Computed values

Cl-covered Si(110) surface, band of the Si-Cl stretch of Cl bonded to Si (one mode per cell) at the reacting site before the step SiCl2(g) + Cl* → SiCl3* (at a surface Si atom), A_cell = 1.3 nm² by DFT (PBEsol) (remark: not checked against measurements) -> infrared intensity (per cell, field normal to the surface) 6.0 km/mol
a-SiO₂ (4.1 OH/nm²), band of the N-C stretch of CH3 bonded to N (mixed with the skeletal bend at Hf bonded to three N and O; N-C stretch of CH2 bonded to C and N; the higher in wavenumber of 2 such; 2 modes per cell) at the reacting site before the step O-H* + O-Hf(NEtMe)3* → (O)2Hf(NEtMe)2* + HNEtMe (earlier: Hf(NEtMe)4 binds at O-H and loses NEtMe as HNEtMe), A_cell = 1.5 nm² by DFT (PBEsol) (remark: not checked against measurements; one small patch, and a learned potential made the glass; rough, from few k-points) -> infrared intensity (per cell, summed over both in-plane directions) 84 km/mol